Computed values

With PBEsol at r2SCAN's lattice, we obtain for beryllium in an interstitial position adjacent to an iron-for-gallium substitution in wurtzite GaN (q = 0, point group Cs) an average distance between the defect Be atom and 2 neighboring N atoms of 1.637 Å.

Calculations on a surface Cu atom (bonded to O, and to Cl of the adsorbate; 0.7 Å below the adsorbate-free surface's top heavy atom) beside reacted SiMe3Cl (split into C3H9Si (on Cu and O) and Cl (on Cu)) on clean (111) surface of Cu2O (adsorbed at an areal density of 0.81/nm²) with PBEsol ΔSCF on r2SCAN+rVV10 geometries (remark: its lab check passed, but had no case like this; another termination may be more stable; the surface is metastable, as it has a lower form; includes a rearrangement of the slab; other products may be lower; less sure for a transition metal in a compound) yield a Cu 2p3/2 BE shift from the substrate signal of 0.26 eV.

With HSE06 on r2SCAN geometries, we obtain for an O atom (bonded to 1 Ga and 3 Zn; 3.03 Å from the defect) at interstitial H (charge +1; as a hydroxyl; nearest metals Zn at 2.4 Å, Zn at 2.4 Å, Zn at 2.5 Å, Zn at 2.5 Å and Zn at 2.7 Å) in amorphous gallium-zinc oxide (1:5 Ga:Zn) (remark: such values missed their lab check; a learned potential made the glass; the sign means little, as η is near 1) a ¹⁷O quadrupolar coupling constant C_Q of 1.20 MHz.

Calculations on a potassium-for-aluminum substitution in trigonal Al3Ni2 (P-3m1, No. 164) (lowest-energy inequivalent site) with RPBE on r2SCAN geometries (remark: not checked against measurements) yield a solution energy of K relative to bulk K and bulk Al of 5.18 eV.

Calculations on polar orthorhombic (Pca21) Hf0.5Zr0.5O2 with Al on 6.25% of the cation sites and H on 3.12% of the anion sites (zero external stress, one special quasi-random Hf15Zr15Al2O62H2 cell, domain-wall-free switching with interchange of the spacer and polar layers) with r2SCAN+rVV10 (remark: not checked against measurements; the saddle didn't fully converge; the band's highest image may be no saddle) yield an energy barrier for polarization reversal of 86.1 meV per formula unit.

Calculations on an oxygen monovacancy adjacent to a calcium-for-hafnium substitution in monoclinic HfO2 (P21/c, No. 14) (charge -1, spin 1/2, on the O site with 3 Hf at a mean 2.08 Å, about C1 symmetry, nucleus: Hf with 6 O at 2.03 to 2.22 Å, with the most spin) with r2SCAN on HSE06 geometries yield a spin-up minus spin-down electron count in the atom's Voronoi cell of 0.321 electrons.

With HISS, we obtain for an arsenic-for-gallium substitution in cubic GaP (total magnetization (μB): 1 for q = +1, 0 for q = 0) (remark: such values missed their lab check) a vertical emission energy for radiative capture of an electron by the defect in charge state +1 of 0.90 eV, a vertical absorption energy for exciting an electron from the defect at charge 0 to the conduction band of 1.29 eV, a vertical emission energy for recombination of a valence band hole with the defect in charge state 0 of 1.25 eV and a vertical optical transition energy for hole ionization at q = +1 of 1.64 eV.

Calculations on an O atom (neighbours Ga at 1.81 Å (which has 4 O), Zn at 1.89 Å (4 O), Zn at 1.93 Å (4 O)) in low-density a-InGaZnO4 (ρ = 4.75 g/cm³) (pristine structure from quench run 8, 1 eV line broadening, absolute energy scale set by the measured peak of ZnO) with r2SCAN with a full core hole (remark: not checked against measurements; a learned potential made the glass) yield a maximum cross-section σ_max of the 1st of 4 O K-edge absorption peaks of 0.89 Mb, a cross section at the 2nd of 4 maxima in the O K-edge NEXAFS of 1.02 Mb, a σ_peak (O K-edge XAS, peak 3 of 4) of 0.47 Mb and a photoabsorption cross-section σ at O K-edge peak 4 of 4 of 0.36 Mb.